DFT results

According to r²SCAN, a C-for-La substitution in A-La₂O₃ (lowest-energy structure taken separately for each charge) (remark: the same atoms are lower as another defect; not checked against measurements) has a charge-state -3 relaxation volume, Fermi level pinned to the valence band edge of 21.3 Å3 and a relaxation volume at charge -3, Fermi level at the bottom of the conduction band of 20.4 Å3. At the r²SCAN ΔSCF on r²SCAN+rVV10 geometries level, an F atom (bonded to Si; accepting an H bond from O; one of 2 alike) of intact adsorbed SiF2 on (101) surface of α-cristobalite SiO₂ with a single-silanol density of 4.9 nm⁻² (at a coverage of 0.61/nm²) (remark: its lab check passed, but had no case like this; at best metastable, as a reacted form is lower) shows a F 1s binding energy (referenced to the vacuum level of the adsorbate-free surface, calibrated to one measured line) of 691.76 eV. According to GGA-PBEsol, SrZn5 (Pnma) (r2SCAN structure, axes b < c < a) has a Sharvin conductance per unit area through the (111) plane of 0.400 ×10¹⁵ S/m². According to HISS, an O-for-C substitution in 4H-SiC (quasi-cubic (k) C site, total magnetic moment 1 μB for q = +1 and 0 μB for q = 0, metastable configuration for q = +1) (remark: such barriers missed their lab check, and real ones can be far lower) has a height of the crossing point above the initial-state minimum in the configuration coordinate diagram, hole capture at q = 0 of 0.26 eV. According to ωB97M-V/SMD//B3LYP-D4, aqueous H₂O₂ oxidation of the Si-C bond in a SiF₃-CH₃ cluster representing low-k SiCOH (with 3 extra water molecules treated explicitly, 1 mol L⁻¹ etchant, oxidation via a multistep mechanism) (remark: this method missed its lab check; the change with temperature is unreliable; probably too high, as this functional overestimates saddles with a long O-O bond) has a Gibbs energy of activation at 80 °C taken as the largest increase from the reactants or any preceding minimum of 151.1 kJ mol⁻¹ and a log10 of the pseudo-first-order Eyring rate constant per bond in s⁻¹ at 80 °C and 1 mol/L etchant of -9.5. According to optB88-vdW//rev-vdW-DF2, the reaction MoCpN* → MoN* + (Cp)* on Mo(111) (remark: the same calculation in rev-vdW-DF2 missed its lab check; DFT didn't follow the whole path) has a forward barrier Ea,fwd, referenced to the adsorbed reactant of 0.95 eV. At the r²SCAN level, an O vacancy in a stack of monoclinic HfO₂(001) sandwiched between TiN(111) electrodes (at interface 1, 2.1 Å away from the last atomic plane of the electrode, bonded to 2×Hf and 1×Ti, 6.3×10¹³ cm⁻²) (remark: one site in one model) shows a Bader electron transfer from the defect to the electrode of -0.06 and a d_min(Hf–Ti) across the vacancy of 2.94 Å. At the rev-vdW-DF2 level, a 5-atom Ag cluster on bare wurtzite ZnO(10-10) (lowest form found, unreacted with the surface) (remark: the same calculation in r2SCAN+rVV10 missed its lab check) shows an energy gain per atom on clustering of isolated adatoms (positive if clustering is favourable) of 0.83 eV, an adatom detachment energy (one atom, final state an isolated adatom) of 0.99 eV, a per-atom energy with the bulk metal as zero of 0.79 eV, a mean adsorption energy per atom relative to free atoms (positive = exothermic) of 1.98 eV and a binding energy relative to separate adsorbed clusters of 3 and 2 atoms (positive if bound) of 0.71 eV. According to r²SCAN ΔSCF, a Ga-for-Ti substitution in rutile (TiO₂) (charge -1, atom: O with 2 Ti at 1.90 to 1.94 Å and 1 Ga at 1.97 Å, 2.0 Å from the defect) (remark: such values missed their lab check) has an O 1s core-level shift relative to the perfect crystal of -0.04 eV, an O 1s initial-state CLS vs. defect-free bulk of -0.14 eV and a ΔEB(O 1s) due to final-state effects (vs. the pristine host) of 0.10 eV. According to HSE06 ΔSCF on r²SCAN+rVV10 geometries, a Cl atom (bonded to Al) of intact adsorbed AlCl3 on bare β-Si3N4(0001) (coverage 0.67 per nm²) (remark: its lab check passed, but had no case like this; the surface is metastable, as it has a lower form; at best metastable, as a reacted form is lower) has a Cl 2p3/2 binding energy (referenced to the vacuum level of the adsorbate-free surface, calibrated to one measured line) of 205.44 eV. According to HSE, an Y-for-As substitution in α-As₂Te₃ (at the 4i position with 3 Te nearest neighbours, average bond length 2.67 Å, with elemental reservoirs) (remark: a lower state may be missing; a hybrid suits this metal reservoir poorly; not checked against measurements) has a formation energy with the Fermi level at midgap of -3.68 eV, a ground-state defect charge for EF − EV = Eg/2 of 0.00 e and a formation energy at the VBM for charge state 0 of -3.68 eV. At the ωB97M-V/SMD//B3LYP-D4 level, the aqueous cleavage of the Hf-O bond of Hf(OH)3-OTi(OH)3 (a cluster model of doped or mixed HfO2) by F⁻ (pathway other than the lowest located, new ligand first coordinates at the metal center, 3 additional waters treated explicitly, 1 molar etchant) (remark: this method missed its lab check; the metal has fewer neighbors than in many solids, so may react far more easily than its film; the metal may hold too few waters; ωB97M-V's barriers on metals are below measured ones; forms with a further bridge, which can be much lower, were left out) shows a Gibbs energy of activation at 25 °C taken as the largest increase from the reactants or any preceding minimum of 66.7 kJ mol⁻¹. According to HSE06 ΔSCF on r²SCAN+rVV10 geometries, a C atom (bonded to H, C and N; 2.6 Å above the adsorbate-free surface's top heavy atom) of intact adsorbed imidazole on hydroxylated m-HfO₂(1̄11) with terminal and bridging OH coverages of 2.3 and 2.3 nm⁻² (at a coverage of 0.76/nm²) (remark: its lab check passed, but had no case like this) has a C 1s binding energy (referenced to the vacuum level of the adsorbate-free surface, calibrated to one measured line) of 291.73 eV. At the CCSD(T)//ωB97X-D3(BJ) level, the gas-phase dissociation AsH2(NMe2) → AsH(NMe2) + H (remark: not checked against measurements) shows a bond strength (BDE, 0 K) of 2.87 eV. At the r²SCAN+rVV10 level, the reaction Cl(g) → Cl(surface) on Cl-adsorbed TiN(100) (θ = 16.8 Cl/nm², initially adsorbate-free surface) (cell area 0.71 nm²) (remark: not checked against measurements; a rebuilt layer, which a real surface needn't reach; the slab may be too thin) shows a mean energy change of the reaction on going from zero to this coverage of -3.08 eV. According to r²SCAN on rescaled PBEsol geometries, a self-supporting film (orientation (111), thickness 2.26 nm) of Pt (Fm3̄m) (d = 10 ML, current parallel to [101̄], T = 300 K) (remark: not checked against measurements) has a ballistic conductance per unit width at E − EF = -0.2 eV of 52.8 G₀/nm, a ballistic conductance per unit width at E − EF = -0.1 eV of 55.1 G₀/nm, a ballistic conductance per unit width at E − EF = +0.1 eV of 44.9 G₀/nm and a ballistic conductance per unit width at E − EF = +0.2 eV of 39.2 G₀/nm. According to r²SCAN on HSE06 geometries, the H-Zn pair (Hᵢ–Zn_Si) in Si (charge 0, spin 1/2, about C1 symmetry, nucleus: Si with 4 Si at 2.36 to 2.37 Å, 7.77 Å from the atom with the most spin) (remark: probably depends on the cell's size) has a Voronoi atomic spin population ρ of 0.024 electrons. At the HISS + transition-state theory with r²SCAN prefactors level, hydrogen-occupied oxygen vacancy (one H) in a-In-Ga-Zn-O, metal atomic ratio In:Ga:Zn = 1:2:1 (mean value over the sites) (remark: a learned potential made the glass; not checked against measurements; in r2SCAN it would probably ionise first at some sites) shows a log₁₀ Γ (Γ in s⁻¹), minimum-barrier H hop between metal sites, charge +1, T = 100 °C of -9.8, a log₁₀ Γ (Γ in s⁻¹), minimum-barrier H hop between metal sites, charge +1, T = 250 °C of -3.1 and a log₁₀ Γ (Γ in s⁻¹), minimum-barrier H hop between metal sites, charge +1, T = 400 °C of 0.6. According to rev-vdW-DF2, CH₃I* dissociation to CH₃* + I* at the (111) surface of nickel has a length of the breaking C-I bond in the transition state of 2.69 Å, a rigid-slab imaginary frequency at the first-order saddle point, given as a positive number of 316 cm⁻¹, a net adsorbate charge at the transition state from Bader analysis of -0.05 e and a ΔE_ZPE‡ for the forward reaction of -0.09 eV. According to optB88-vdW//r²SCAN+rVV10, the reaction Hf(NMe2)4 → Hf(NMe2)3* + NMe2* (Hf(NMe2)4 = tetrakis(dimethylamido)hafnium) at a full inhibitor layer of acetic acid (bound by AcOH → C2H3O2* + ½ H2; 6.8 per nm²), less one molecule per cell, on clean cobalt (0001) surface (supercell area of 1.47 nm²) (remark: not checked against measurements; the top may be a constrained point on the way into the layer) has an apparent activation energy relative to the separated reactants of -0.46 eV. According to transition-state theory on r²SCAN+rVV10, the reaction WF6 → WF5* + F* (with one of the surface's OH pulled off it and onto the W in the product's settled form, so that the unit has no bond to the surface) on native copper oxide modeled as Cu₂O(100) with 5.6 bridging OH nm⁻² (cell footprint 1.43 nm², gas pressure set to 10 Pa) (remark: this method missed its lab check on sticking probabilities; a lower path may exist; with estimated vibrations) has a log10 of the pre-exponential factor for the reaction from the adsorbed state in s⁻¹ at 250 °C of 12.9 and a lg(k/s⁻¹) for the reaction starting from the adsorbed state, 250 °C of 6.6. At the r²SCAN+rVV10 level, antiferroelectric orthorhombic (Pbca) Hf₀.₅Zr₀.₅O₂ doped with nitrogen at 6.25% of the anion sites and compensated by vacancies at 3.12% of the oxygen sites (zero external stress, random alloy modelled by one Hf₁₆Zr₁₆O₅₈N₄ SQS) (remark: not checked against measurements) shows an E − E_Pca2_1 of 4.5 meV per formula unit. According to HSE06 on r²SCAN geometries, InGaZnO₄ (space group R3m) doped with 1.4×10²¹ cm⁻³ Hf on 11.1% of the Zn sites (crystal with separate Ga and Zn layers, neutral dopants in a periodic supercell, undoped r2SCAN lattice parameters, without SOC) (remark: not checked against measurements) has an electron–dopant scattering potential (rms matrix element × cell volume) for states 0.73 Å⁻¹ apart and 1.51 eV from the band edge of 17 eV Å³. At the GGA-PBEsol level, vacancy-mediated W diffusion on the Au sublattice in Au (path: the lowest for long-range travel) (remark: this method missed its lab check) shows a lowest principal value of the elastic dipole difference, saddle point minus orientation-averaged ground state (positive = expansive) of 0.6 eV, a middle principal value of the elastic dipole difference between the transition state and the orientational average of the ground state, positive for expansion of 3.0 eV and a highest principal value of the activation elastic dipole tensor (saddle point minus orientation-averaged ground state, positive for expansion) of 9.1 eV. According to B2GP-PLYP-D3(BJ)//ωB97X-D3(BJ), the gas-phase dissociative ionization e⁻ + SiF3(dmp) → SiF2(dmp) + F⁺ + 2 e⁻ (dmp: 3-dimethylaminopropyl) (remark: not checked against measurements) has a thermochemical threshold at 0 K of 24.17 eV. At the PBEsol on r²SCAN geometries level, the model's 7 O atoms bonded to three Mo and one Hf in the monoclinic HfO2(010) in a stack of monoclinic HfO2(010) between Mo(110) electrodes with 5.6 more O per nm² (remark: atoms' shifts narrowly missed their lab check; one small model of the interface; the shift's zero is unsure by a few tenths of an eV) shows an avg. initial-state O 1s CLS w.r.t. the average BE 3–5.5 Å from the metal in m-HfO₂(010) of 0.71 eV, a minimum initial-state (IS) core-level shift ΔEIS of O 1s, with the mean binding energy 3 to 5.5 Å away from the metal in monoclinic HfO₂(010) taken as zero of 0.61 eV and a highest initial-state ΔEB(O 1s) relative to the mean EB between 3 and 5.5 Å from the metal in monoclinic HfO₂(010) of 0.83 eV. At the LDA on r²SCAN+rVV10 geometries level, an unsupported (011) nanosheet comprising 8 cationic layers of orthorhombic Pca21-Hf₀.₅Zr₀.₅O₂ (polar axis c, Hf and Zr in alternate planes, with 1 × (O replaced by NH) on each face per 37 Å² cell, faces named by its polarization as cut) (remark: not checked against measurements; the film left that phase as it relaxed, and what it became depends on the search) shows a slab excess energy over the bulk crystal and isolated NH₃ and H₂O at 0 K, divided by the combined area of both faces of 2.001 J m⁻² and an E_rel w.r.t. bulk monoclinic P21/c, NH₃(g) and H₂O(g) at 0 K of 628.5 meV per cation. At the HSE level, O_i in a-In-Ga-O (In:Ga = 2:1) (at a site where it rests at charge 0 as a peroxide ion, with O bonded to Ga at 1.98 Å, In at 2.30 Å, In at 2.32 Å, and O bonded to Ga at 2.13 Å, In at 2.13 Å) (remark: a learned potential made the glass; not checked against measurements, and a related check on crystals missed; a single hole may be bound too weakly; one site in one model) shows a (0/−1) acceptor level below the conduction band of 0.39 eV, a (−1/−2) double acceptor level below the conduction band of 1.37 eV, a (0/−1) acceptor level above the valence band of 1.99 eV and a (−1/−2) double acceptor level above the valence band of 1.01 eV. According to r²SCAN+rVV10, bilayer α-In₂Se₃ with AcBbA BcCaB stacking (tetrahedral sides facing each other) (layers pressed together at 0.5 GPa, registry given from bottom to top, anions as capital letters) (remark: not checked against measurements; a layer's own planes slip at some shifts, so it may keep its form only by symmetry) has a computed bandgap energy of 0.93 eV. At the transition-state theory on rev-vdW-DF2//r²SCAN+rVV10 level, the reaction [CH3S]* + Hf(NMe2)4 → NMe2* + [CH3S]Hf(NMe2)3 (Hf(NMe2)4 = tetrakis(dimethylamido)hafnium) at a full inhibitor layer of methanethiol (bound by MeSH → CH3S* + ½ H2; 6.1 per nm²), less one molecule per cell, on clean copper (111) surface (cell footprint 1.48 nm², gas pressure set to 10 Pa) (remark: not checked against measurements; with estimated vibrations) shows an Arrhenius activation energy referenced to the adsorbed state at 250 °C of 0.66 eV, a lg(k/s⁻¹) for the reaction starting from the adsorbed state, 250 °C of 6.7, a decadic logarithm of the reverse reaction rate constant, k in s⁻¹, at 250 °C of 9.9, a kB T² d ln k_des/dT for the gaseous product at 250 °C of 0.93 eV, a log10 of the desorption rate constant of the gaseous product in s⁻¹ at 250 °C of 12.1 and a log10 γ (γ = reaction probability per collision) at 250 °C of -13.5. At the RPBE level, S substituting for Si at the coincidence interface of C54 TiSi2(001) with Ti-terminated TiN(111) (solute coverage of one atom per 1.38 nm², surface unit cells matched 7:19, relative rotation 4.2°, -3.1% and -3.6% strain on TiN, a < b < c setting) (remark: the same calculation in r2SCAN missed its lab check; an idealized interface, with no sites tried inside the TiN; the host has moments that may be an artifact; the interface was relaxed in a higher electronic state; the conductor would break within itself first) shows a Rice-Wang change in work of separation per solute atom, solute on the TiSi₂ fracture surface (negative if embrittling) of -0.59 eV. At the RPBE on rescaled rev-vdW-DF2 geometries level, the NiAl(110) slab with one Ti atom substituted at the Al site 4.2 Å below its Al/Ni-terminated surface (remark: the same calculation in rev-vdW-DF2 missed its lab check on pure metals) shows a substitution energy E_sub (Ti on the Al site, elemental solid reference states) of 0.42 eV.